Calculated properties

DFT (r2SCAN) predicts that RuBa₂H₆(331) (Fm-3m) (2 H termination above BaH) has a filled surface-state level above Ev of 0.39 eV and a mean in-plane tensile surface stress of 0.7 N/m.